{"compound": "Cs2TlAlCl6", "space_group": "Fm-3m, No. 225", "system": "+0.75% biaxial strain in the (111) plane", "method": "r²SCAN", "calculated minimum vertical band gap [eV]": 4.693}